Calculated properties

| compound | symmetry | method | reflectance (λ = 450 nm) [%] | reflectance (λ = 550 nm) [%] | reflectance (λ = 633 nm) [%] | reflectance (λ = 650 nm) [%] |
|---|---|---|---|---|---|---|
| CaMg2Si2Sr | P-3m1 | DFT (r2SCAN) | 50 | 53 | 53 | 53 |
| BiS4Sn2 | R-3m | r²SCAN+rVV10 | 44 | 46 | 42 | 42 |
| CoDy2Ga8 | P4/mmm | DFT (r2SCAN) | 62 | 62 | 64 | 64 |
| CaPt2Sb2 | P21/m | DFT (r2SCAN) | 40 | 45 | 55 | 57 |
| Ni5InAs | P4/mmm | DFT (r2SCAN) | 51 | 59 | 64 | 64 |
| Ni2PtAl | I-4m2 | DFT (r2SCAN) | 59 | 63 | 65 | 65 |
| Zr2NiGe2 | C2/m | DFT (r2SCAN) | 45 | 48 | 52 | 52 |
| Ir4MoRh | Cmmm | DFT (r2SCAN) | 70 | 71 | 72 | 73 |
| Co2Hf5Ir | I4/mcm | DFT (r2SCAN) | 53 | 55 | 54 | 55 |
| Hf2MgP3 | P-3m1 | DFT (r2SCAN) | 39 | 36 | 32 | 31 |
| Ag5Br4Cl2 | C2/m | r²SCAN+rVV10 | 12 | 10 | 9 | 8 |
| Mg5Pt4Rh | P4/mmm | DFT (r2SCAN) | 60 | 67 | 71 | 71 |
| CLa2NiPd | P4/mmm | DFT (r2SCAN) | 45 | 54 | 52 | 51 |
| Th4P3S | R-3m | DFT (r2SCAN) | 20 | 20 | 45 | 50 |
| Al3AuTi2 | R-3m | DFT (r2SCAN) | 43 | 52 | 55 | 54 |
| AgMoSc2 | P4/mmm | DFT (r2SCAN) | 49 | 50 | 55 | 55 |